DFT results

polar orthorhombic (Pca21) Hf0.5Zr0.5O2 with Lu on 12.5% of the cation sites and compensating vacancies on 3.12% of the O sites (stress-free, one quasi-random Hf14Zr14Lu4O62 cell) was studied in r2SCAN+rVV10, where its density ρ equals 8.358 g/cm³ and its effective polar vibrational mode frequency equals 286 1/cm. Ce-doped polar orthorhombic ZrO$_2$ (Pca2₁) with Ce on 6.25% of cation sites ((111) growth plane, +3% biaxial strain, disorder represented by a single quasi-random Zr$_{30}$Ce$_2$O$_{64}$ supercell) was studied in r2SCAN+rVV10, where its density ρ equals 5.898 g/cm³ and its effective polar vibrational mode frequency equals 252 1/cm. Within r2SCAN+rVV10, Hf$_{0.5}$Zr$_{0.5}$O$_2$:Pb (6.25 cat%) in the monoclinic P21/c phase with compensating V_O on 3.12% of sites (0 GPa, Hf$_{15}$Zr$_{15}$Pb$_2$O$_{62}$ quasirandom supercell, single configuration) is found to have a density ρ of 8.146 g/cm³ and an effective polar vibrational mode frequency of 331 1/cm. HfO$_2$:Mg (3.12 cat%) in the monoclinic P21/c phase with compensating V_O on 1.56% of sites (epitaxial constraint: polar phase (001), biaxial strain -3%, orientation of lowest energy for this phase, 1 SQS, Hf$_{31}$MgO$_{63}$) was studied in r2SCAN+rVV10, where its density ρ equals 10.376 g/cm³ and its effective polar vibrational mode frequency equals 370 1/cm. t-phase HfO$_2$ (P42/nmc) with 6.25% Yb (cation-site basis) and 1.56% compensating O vacancies (O-site basis) (0 GPa, Hf$_{30}$Yb$_2$O$_{63}$ quasirandom supercell, single configuration) was studied in r2SCAN+rVV10, where its density ρ equals 10.547 g/cm³ and its effective polar vibrational mode frequency equals 172 1/cm. calcium and molybdenum co-doped tetragonal-phase HfO$_2$ (P42/nmc), at 6.25% and 6.25% of cation sites, respectively (0 GPa, Hf$_{28}$Ca$_2$Mo$_2$O$_{64}$ quasirandom supercell, single configuration) was studied in r2SCAN+rVV10 (remark: the tetragonal cell is distorted, and is tetragonal only on average), where its density ρ equals 9.775 g/cm³. solid Ga(C11H24NOS)3 (C11H24NOS has SMILES CCN(CC)CC([O-])CSC(C)(C)C) (molecular solid crystallizing in P-1, primitive cell containing 2 formula units) was studied in rev-vdW-DF2, where its density ρ equals 1.199 g/cm³. Within PBEsol, a random distribution of Co on the Si sublattice of cobalt monosilicide (CoSi) [P2$_1$3] (24% of Si sites or 12.0 defects per 100 total sites, initial magnetic moments parallel) is found to have a density ρ of 7.42 g/cm³ and a relative volume difference from the pristine crystal with the same number of sites (uncertain by 0.5 percentage points or more) of 0.2 %. Within r2SCAN+rVV10, polar Pca2₁ Hf$_{0.5}$Zr$_{0.5}$O$_2$ containing La on 6.25% of cation sites together with compensating O-site vacancies on 1.56% of O sites ((111) growth plane, +2% biaxial strain, disorder represented by a single quasi-random Hf$_{15}$Zr$_{15}$La$_2$O$_{63}$ supercell) is found to have a density ρ of 7.923 g/cm³ and an effective polar vibrational mode frequency of 265 1/cm. Within r2SCAN+rVV10, polar Pca2₁ ZrO$_2$ containing Gd on 6.25% of cation sites together with compensating O-site vacancies on 1.56% of O sites ((111) growth plane, +1% biaxial strain, disorder represented by a single quasi-random Zr$_{30}$Gd$_2$O$_{63}$ supercell) is found to have a density ρ of 6.050 g/cm³ and an effective polar vibrational mode frequency of 276 1/cm. Ir$_{80}$P$_{20}$ (amorphous) (melt-quench model) was studied in PBEsol (remark: a learned potential made the glass), where its density (ρ) equals 18.2 g/cm³. Si-doped polar orthorhombic (Pca2_1) ZrO$_2$ with Si on 3.12% of the cation sites and uncompensated vacancies on 1.56% of the O sites (0 GPa, Zr$_{31}$SiO$_{63}$ quasirandom supercell, single configuration) was studied in r2SCAN+rVV10, where its density ρ equals 5.969 g/cm³ and its effective polar vibrational mode frequency equals 303 1/cm.